EV93 run on WO3 (tungsten(VI) oxide) [R-3c] finished: electron effective mass m* = 0.30 m₀; vs experimental value: WO3 (P21/c): electron mass 0.9 m_e (298 K, approximate value)
r2SCAN run on Ti2V3C4 [C2/m], Cr substituting for V (5-fold site), 1 in 9 finished: density of states N(E) averaged over approximately E_F ± 0.4 eV = 0.427 states/eV per atom
HSE06 run on BaMnGa2Ge [P2/m], In_Ge, sublattice concentration 1/6 finished: density of states N(E) averaged over approximately E_F ± 0.4 eV = 0.280 states/eV per atom
LDA run on YRhPdZn(110) slab [F-43m], 4.5 Å thin film finished: calculated band gap = 0.0 eV
PBEsol run on RbCrSe2(11-20) slab [R3m], 3.8 Å thin film finished: work function Φ = 3.3 eV
r2SCAN run on HgSn3SbAs(001) slab [P2_1/m], 8.9 Å thin film finished: density of states N(E) averaged over approximately E_F ± 0.2 eV = 0.481 states/eV per atom
r2SCAN run on Y4Ge2N [I4/mmm] finished: density of states N(E) averaged over approximately E_F ± 0.2 eV = 0.698 states/eV per atom
r2SCAN run on Ag4Zn5, thin film exposing the (100) face, ~8 Å thick ({110} of the parent cubic lattice), outermost Ag replaced by Mg finished: work function Φ = 3.7 eV
HSE12s run on LaRhGa [P4/nmm], (100) surface, 10.7 Å film finished: calculated band gap = 0.0 eV
HISS run on NiAuSn3(100) slab [P2_1/c], 13.1 Å thin film (remark: doubtful: it includes the strain energy of another functional's geometry) finished: γ_surf = 0.4 J m-2
LDA run on Ga3Al4N7 [C2/m], neutral Ga vacancy (site 2 of 2), 42-atom cell, from the pure elements (remark: doubtful: it includes the strain energy of another functional's geometry) finished: ΔE_f = 4.8 eV
r2SCAN run on NaHClBr [Cm] finished: electron effective mass m* = 0.41 m₀